DFT results

Ti2Co3Ni2Al3 in P4mm; PET-OMat-S (machine-learned potential); atomic volume: 12 Å3/atom
HfZrTaSe6 in R3; optB88-vdW; atomic volume: 25 Å3/atom
Sn3SeTe2 in P-3m1, -0.5% axial strain in the [0001] direction; PET-OMAD-S (machine-learned potential); atomic volume: 29 Å3/atom
Ti3Pt4 in I4/mmm; HSE06; atomic volume: 16 Å3/atom